First-principles data

Crystal	Symmetry	Theory	Bulk modulus [GPa]
monoclinic Ag2CdSnSe3Te	Cm	DFT-r2SCAN	47